Calculated properties

At the DFT (r2SCAN) level, CeRhSb (space group Pnma) shows a volume-specific absorption cross-section σ_abs/V of a small sphere in H₂O (400–700 nm) of 14 μm²/μm³ and a volume-specific absorption cross-section σ_abs/V of a small sphere in H₂O (700–1350 nm) of 5.6 μm²/μm³.
According to r2SCAN+rVV10, CaAu₂BiSb (space group P2₁/m) has a volume-specific absorption cross-section σ_abs/V of a small sphere in H₂O (400–700 nm) of 14 μm²/μm³ and a volume-specific absorption cross-section σ_abs/V of a small sphere in H₂O (700–1350 nm) of 4.1 μm²/μm³.
At the r2SCAN+rVV10 level, InTaI₆ (space group C2/m) shows a volume-specific absorption cross-section σ_abs/V of a small sphere in H₂O (400–700 nm) of 15 μm²/μm³ and a volume-specific absorption cross-section σ_abs/V of a small sphere in H₂O (700–1350 nm) of 8.6 μm²/μm³.
According to DFT (r2SCAN), LaPdAl₁₁ (space group C2/m) has a volume-specific absorption cross-section σ_abs/V of a small sphere in H₂O (400–700 nm) of 8.1 μm²/μm³ and a volume-specific absorption cross-section σ_abs/V of a small sphere in H₂O (700–1350 nm) of 1.8 μm²/μm³.
According to DFT (r2SCAN), ScMg₂Hf (space group P4mm) has a volume-specific absorption cross-section σ_abs/V of a small sphere in H₂O (400–700 nm) of 14 μm²/μm³ and a volume-specific absorption cross-section σ_abs/V of a small sphere in H₂O (700–1350 nm) of 3.9 μm²/μm³.
According to DFT (r2SCAN), Sr2Pd4Sb3As (space group P-4m2) has a volume-specific absorption cross-section σ_abs/V of a small sphere in H₂O (400–700 nm) of 33 μm²/μm³ and a volume-specific absorption cross-section σ_abs/V of a small sphere in H₂O (700–1350 nm) of 5.5 μm²/μm³.
At the DFT (r2SCAN) level, Rh₂IrAl₈ (space group Cm) shows a volume-specific absorption cross-section σ_abs/V of a small sphere in H₂O (400–700 nm) of 16 μm²/μm³ and a volume-specific absorption cross-section σ_abs/V of a small sphere in H₂O (700–1350 nm) of 6.5 μm²/μm³.
According to DFT (r2SCAN), La₂AgZn₃ (space group Fmmm) has a volume-specific absorption cross-section σ_abs/V of a small sphere in H₂O (400–700 nm) of 29 μm²/μm³ and a volume-specific absorption cross-section σ_abs/V of a small sphere in H₂O (700–1350 nm) of 4.5 μm²/μm³.
According to DFT (r2SCAN), SrPd₆SiAs₃ (space group P-6m2) has a volume-specific absorption cross-section σ_abs/V of a small sphere in H₂O (400–700 nm) of 21 μm²/μm³ and a volume-specific absorption cross-section σ_abs/V of a small sphere in H₂O (700–1350 nm) of 5.5 μm²/μm³.
At the r2SCAN+rVV10 level, NiPdNbTe3 (space group P21/m) shows a volume-specific absorption cross-section σ_abs/V of a small sphere in H₂O (400–700 nm) of 13 μm²/μm³ and a volume-specific absorption cross-section σ_abs/V of a small sphere in H₂O (700–1350 nm) of 5.4 μm²/μm³.
According to DFT (r2SCAN), HfMnFe (space group Imma) has a volume-specific absorption cross-section σ_abs/V of a small sphere in H₂O (400–700 nm) of 12 μm²/μm³ and a volume-specific absorption cross-section σ_abs/V of a small sphere in H₂O (700–1350 nm) of 4.5 μm²/μm³.
At the DFT (r2SCAN) level, Ca₂PdCu₃Ge₄ (space group P-4m2) shows a volume-specific absorption cross-section σ_abs/V of a small sphere in H₂O (400–700 nm) of 30 μm²/μm³ and a volume-specific absorption cross-section σ_abs/V of a small sphere in H₂O (700–1350 nm) of 4.0 μm²/μm³.
According to DFT (r2SCAN), MgHfAu₂ (space group Fm-3m) has a volume-specific absorption cross-section σ_abs/V of a small sphere in H₂O (400–700 nm) of 25 μm²/μm³ and a volume-specific absorption cross-section σ_abs/V of a small sphere in H₂O (700–1350 nm) of 5.7 μm²/μm³.
According to DFT (r2SCAN), HfTaCo (space group Fmmm) has a volume-specific absorption cross-section σ_abs/V of a small sphere in H₂O (400–700 nm) of 13 μm²/μm³ and a volume-specific absorption cross-section σ_abs/V of a small sphere in H₂O (700–1350 nm) of 3.7 μm²/μm³.
At the DFT (r2SCAN) level, B2 YbZn (space group Pm-3m) shows a volume-specific absorption cross-section σ_abs/V of a small sphere in H₂O (400–700 nm) of 24 μm²/μm³ and a volume-specific absorption cross-section σ_abs/V of a small sphere in H₂O (700–1350 nm) of 4.7 μm²/μm³.
At the DFT (r2SCAN) level, RhZn2Ga (space group P63/mmc) shows a volume-specific absorption cross-section σ_abs/V of a small sphere in H₂O (400–700 nm) of 18 μm²/μm³ and a volume-specific absorption cross-section σ_abs/V of a small sphere in H₂O (700–1350 nm) of 8.1 μm²/μm³.